Calculated properties

dissociation of adsorbed Ru(CO) into Ru* and CO* on Ru(0001) was studied in harmonic transition-state theory on rev-vdW-DF2 (remark: this method missed its lab check on barriers), where its log10 of the rate constant of the forward reaction in s⁻¹ at 200 °C equals 10.0, its log10 of the rate constant of the forward reaction in s⁻¹ at 300 °C equals 10.5, its log10 of the rate constant of the forward reaction in s⁻¹ at 400 °C equals 10.9 and its base-10 logarithm of the per-site reverse rate constant in s⁻¹ at 300 °C and unit coverages equals 8.5.
a free-standing (111) film of 5 cation layers cut from polar orthorhombic (Pca21) Hf0.5Zr0.5O2 (polar axis c, Hf and Zr in alternate planes, with 2 × (F⁻ added on the positive face and O replaced by F on the negative face) per 45 Å² cell) was studied in PBEsol on r2SCAN+rVV10 geometries (remark: not checked against measurements; it may have no barrier to the lower form; only metastable), where its vacuum level on the side the polarization points toward minus that on the opposite side equals 0.11 eV.
the gas-phase ion-pair formation e⁻ + Zr(CH2tBu)Cl3 → ZrCl3⁻ + CH2tBu⁺ (rearranged) + e⁻ was studied in PBE0-D3(BJ)//ωB97X-D3(BJ) (remark: not checked against measurements; a ground state's spin is unsure), where its Eth (thermochemical, 0 K) equals 7.97 eV.
gaseous P(OEt)3 (name: triethoxyphosphine) was studied in ωB97M-V//ωB97X-D3(BJ), where its ΔE for cation relaxation from the neutral equilibrium structure equals -1.07 eV.
An O atom (bonded to 2 In, 1 Ga and 1 Zn at 1.85 to 2.38 Å) in InGaZnO4 quenched into the amorphous state at 3 K ps⁻¹ (quenched structure 2, no defects) was studied in HSE06 on r2SCAN geometries (remark: such values missed their lab check; a learned potential made the glass; the sign means little, as η is near 1), where its NQCC C_Q for ¹⁷O equals 2.85 MHz.
The reaction [C5H7O2]* + MoOCl4 → Cl* + [C5H7O2]MoOCl3* at a full inhibitor layer of acetylacetone (enol) (bound by Hacac → C5H7O2* + ½ H2; 2.7 per nm²) on clean (110) surface of tungsten (at a gas pressure of 10 Pa, in a 1.48 nm² simulation cell) was studied in transition-state theory on rev-vdW-DF2//r2SCAN+rVV10 (remark: not checked against measurements; each molecule is taken to wait as the bound ion; from a constrained structure, not a true saddle; other bonds change too; the adsorbed precursor is ionized, so this holds only at about one per cell; the product can fall back, so it assumes a further step that takes 1 s; the top may be a constrained point on the way into the layer; with estimated vibrations), where its log10(r_net / s⁻¹) per site at 250 °C, competing reactions neglected equals -4.7, its log10(r_net / s⁻¹) per site at 400 °C, competing reactions neglected equals -6.6 and its log10(r_net / s⁻¹) per site at 550 °C, competing reactions neglected equals -8.0.
gaseous IrF5I was studied in ωB97X-D3(BJ), where its magnitude of the dipole moment equals 6.34 D.
Within ωB97X-D3(BJ), gaseous Ni(CO)2(NH3)⁺ (doublet, cation of: amminedicarbonylnickel) is found to have a Ni partial atomic charge (Hirshfeld) of 0.25 e, a Hirshfeld q_min(CO ligand) of 0.18 e, a most positive Hirshfeld fragment charge of any coordinated CO of 0.20 e, a Hirshfeld fragment charge of the coordinated ammonia molecule of 0.36 e, an unpaired spin population on nickel from Hirshfeld analysis of 0.92 and a Hirshfeld spin population per carbonyl ligand (minimum value) of 0.02.
An H atom (neighbours Zn at 1.61 Å (which has 3 O), In at 1.92 Å (5 O); nearest O at 2.33 and 2.62 Å) at interstitial H (charge -1; as H on metal; nearest metals Zn at 1.6 Å, In at 1.9 Å, Ga at 2.8 Å, In at 2.9 Å and In at 2.9 Å) in amorphous In-Ga-Zn-O (In:Ga:Zn = 1:2:1) was studied in r²SCAN (remark: such values missed their lab check, which had only other elements; a learned potential made the glass; usually not the lowest form at this charge), where its ²H quadrupole coupling constant C_Q equals 0.074 MHz and its ηQ equals 0.12.
SiBr3/t-WSi2(112) (Si-terminated) was studied in optB88-vdW//rev-vdW-DF2 (remark: the same calculation in rev-vdW-DF2 missed its lab check), where its energy of formation from HBr(g), SiH4(g) and H2(g) equals -3.76 eV.
The N interstitial (N_i) in 3C-carborundum (F-43m, cubic) was studied in r2SCAN with HSE06 band edges (remark: a lower state may be missing), where its zero-phonon line for hole capture in charge state 0 equals 1.25 eV, its structural relaxation energy after a defect of charge 0 captures a hole equals 0.41 eV, its mean phonon energy ħω for hole capture at q = 0 equals 107 meV, its Huang–Rhys factor S (lower bound, hole capture, q = 0) equals 3.9, its classical barrier ΔEb for non-radiative hole capture in the 0 charge state equals 0.42 eV and its free-to-bound emission linewidth at 300 K (hole capture in charge state 0) equals 0.50 eV.
the dissociation of cyclo[CCHCH2CHCHCHCHCH]* into cyclo[CCCH2CHCHCHCHCH]* and H* on the Si-terminated IrSi(011) surface (axes b < a < c) was studied in RPBE//rev-vdW-DF2, where its transition-state energy relative to the adsorbed reactant equals 0.41 eV.
Within r²SCAN, rock-salt Ga0.75Sc0.25N doped with 8.33 at.% Y (cation basis) (zero pressure, one Ga32Sc12Y4N48 SQS) (remark: not checked against measurements) is found to have an a of 4.380 angstrom.
Pd7P3 (R-3, rhombohedral) was studied in RPBE//rev-vdW-DF2 (remark: not checked against measurements; counts from a falsely ferromagnetic state of an element), where its formation free energy at 200 °C with harmonic phonons, referenced to solid Pd and black phosphorus equals -0.496 eV atom⁻¹, its formation free energy at 300 °C with harmonic phonons, referenced to solid Pd and black phosphorus equals -0.499 eV atom⁻¹ and its formation free energy at 400 °C with harmonic phonons, referenced to solid Pd and black phosphorus equals -0.503 eV atom⁻¹.
the CdF + F⁻ channel of DEA to gaseous CdF2 was studied in ωB97M-V//ωB97X-D3(BJ) (remark: not checked against measurements), where its Eth (thermochemical, 0 K) equals 1.15 eV.
the aqueous equilibrium [Ti(OH)4(H2O)2] + C2H4O3 ⇌ [Ti(C2H3O3)(OH)3(H2O)] + 2 H2O (ligand, in any protonation state: glycolate) was studied in ωB97M-V/SMD//B3LYP-D4 with no outer waters (remark: not checked against measurements, and ωB97M-V/SMD's mean absolute error on binding constants is 8.1 log units), where its log K value for the reaction at 25 °C equals 7.9 and its standard Gibbs free energy of reaction at 25 °C equals -45.1 kJ/mol.
A C atom (in a molecule with no bond to the surface; bonded to H, N and C; one of 2 alike) of intact adsorbed pyrrole on (101) face of alpha-cristobalite SiO2 carrying 4.9 hydroxyls per square nanometre as single silanols (adsorption density 0.61 nm⁻²) was studied in r2SCAN ΔSCF on r2SCAN+rVV10 geometries (remark: not checked against measurements), where its core-level C 1s binding-energy shift (relative to C bonded to H, N and C in gaseous pyrrole) equals -0.13 eV, its initial-state part of the C 1s shift (relative to C bonded to H, N and C in gaseous pyrrole) equals 0.56 eV and its final-state (screening) part of the C 1s shift (relative to C bonded to H, N and C in gaseous pyrrole) equals -0.69 eV.
Within r²SCAN, vacancy-assisted Rh migration in nickel monoaluminide (Pm-3m, cubic) (on the Ni sublattice, in a pair with one Ni vacancy) (remark: this method missed its lab check) is found to have an Ea for diffusion at constant cv of 3.15 eV.
H-decorated O vacancy near the interface of amorphous SiO2 on amorphous InGaZnO4 (interface model 2) (a-SiO2 side of interface 2, d = 1.8 Å) was studied in r²SCAN (remark: one site in one model; the passivant doesn't stay bonded at the defect; includes a wider rearrangement of the stack; its depth differs with its charge; the same calculation in HSE06 missed its lab check), where its Et − Ev (+3/+1), a-InGaZnO4 equals 1.12 eV.
the head-to-tail 90° domain wall on (101) in polar orthorhombic (Pca21) Hf0.5Zr0.5O2 (a twin that exchanges a and c, by the operation (c,-b,a), cations ordered in planes that alternate along b) was studied in HSE06 on r2SCAN+rVV10 geometries (remark: not checked against measurements), where its domain wall energy equals 571.6 mJ/m² and its barrier for the whole wall to move one step, with oxygen staying in its cation tetrahedron equals 70.0 mJ/m².
Within harmonic transition-state theory on RPBE//rev-vdW-DF2, the surface reaction C2H5_ads → C2H4_ads + H_ads on single-crystal Ir(111) is found to have a log10 of the rate constant of the forward reaction in s⁻¹ at 200 °C of 7.4, a log10 of the rate constant of the forward reaction in s⁻¹ at 300 °C of 8.3, a log10 of the rate constant of the forward reaction in s⁻¹ at 400 °C of 8.9 and a base-10 logarithm of the per-site reverse rate constant in s⁻¹ at 300 °C and unit coverages of 6.8.
Within r²SCAN, w-AlN:Sc with Sc at 16.7% of cation sites (+1% biaxially strained (0001) film, disorder represented by a single Al40Sc8N48 SQS, concerted polarization flip through the flat-layered hexagonal structure) (remark: the same calculation in r2SCAN+rVV10 missed its lab check; real films switch at far lower fields) is found to have an intrinsic coercive field from max. dE/dP along the path, forward switching of 26.7 MV/cm and an intrinsic switching field from the maximum slope of the energy path, backward of 26.9 MV/cm.
Within PBEsol, silicon atoms randomly occupying cobalt lattice sites in cobalt monosilicide (P213, cubic) (c = 12.0/100 per lattice site, or 24% relative to Co sites only) (remark: the lattice partly rebuilt itself on relaxing; a cell changed shape, which a film might not allow; not fully relaxed) is found to have a d_min(Co–Co) of 2.44 angstrom, a shortest Co–Si distance of 2.09 angstrom and a d_min(Si–Si) of 2.27 angstrom.
Within LDA, Li-Hf co-doped wurtzite GaN with 2.08% Li and 4.17% Hf on the cation sites (zero pressure, one Ga45Hf2LiN48 SQS) (remark: not checked against measurements) is found to have a kt² of 2.4 %.